Task: estimate the r²SCAN+rVV10 with HSE06 band edges result for tellurium on the selenium site in antimonselite (antimony selenide) (4c Wyckoff site, 3 Sb neighbors, mean distance 2.87 Å) (remark: a charge may not be stable).
Answer: transition level ε(0/2+) measured from the VBM 0.25 eV and transition level ε(0/2+) measured down from the CBM 1.16 eV

Q: What does HSE06 on r²SCAN geometries give for Rh interstitial in a-Ga2O3 (mean over the most stable site of each cell) (remark: not checked against measurements; a learned potential made the glass)?
A: The transition level ε(2+/3+) measured from the VBM is 1.59 eV and the transition level ε(+/2+) measured from the VBM is 2.54 eV.

Q: What does r²SCAN+rVV10 with HSE06 band edges give for cobalt on the aluminum site in ordered AlSb0.75As0.25 (space group P-43m) (ordered alloy) (remark: not converged with the cell's size; spin-orbit coupling matters here, and is left out; less sure for a partly filled d or f shell; this method missed its lab check)?
A: The transition level ε(-/0) measured from the VBM is 0.34 eV and the transition level ε(-/0) measured down from the CBM is 1.08 eV.

Task: estimate the DFT-r2SCAN result for Ti on W's site in 2H-WS2 (space group P63/mmc) (net spin 0 μB at charge 0 and 1 μB at charge -1) (remark: this method missed its lab check).
Answer: transition level ε(-/0) measured from the VBM 0.09 eV and transition level ε(-/0) measured down from the CBM 1.00 eV

Q: What does DFT-HSE06 give for calcium on the hafnium site in CdI2-type hafnium disulfide (remark: may be too deep; not converged with the cell's size; a charge may not be stable)?
A: The transition level ε(-/0) measured from the VBM is 0.10 eV, the transition level ε(-/0) measured down from the CBM is 1.76 eV, the transition level ε(2-/-) measured from the VBM is 0.33 eV and the transition level ε(2-/-) measured down from the CBM is 1.54 eV.

Q: What does DFT-r2SCAN give for zinc on the indium site neighboring a missing indium atom in cubic indium oxide (at In sites with 6 O neighbors (average 2.18 Å) and 6 O neighbors (average 2.19 Å), spin moment 2 μB in the 0 charge state and 1 μB in the -1 charge state) (remark: this method missed its lab check)?
A: The transition level ε(-/0) measured from the VBM is 0.95 eV and the transition level ε(-/0) measured down from the CBM is 0.72 eV.

Task: estimate the DFT-HSE06 result for osmium on the tin site in rutile tin dioxide (total spin moment of 1 μB in the +3 charge state and 0 μB in the +2 charge state).
Answer: transition level ε(2+/3+) measured from the VBM 0.11 eV and transition level ε(2+/3+) measured down from the CBM 2.75 eV

Q: What does HISS give for a substitutional arsenic dopant neighboring a substitutional bismuth dopant in germanium (Ge) (total spin moment of 1 μB in the +1 charge state and 0 μB in the 0 charge state) (remark: one charge is never the lowest (negative U); it has rearranged away from the named sites; this method missed its lab check)?
A: The transition level ε(0/+) measured from the VBM is 0.41 eV and the transition level ε(0/+) measured down from the CBM is 0.66 eV.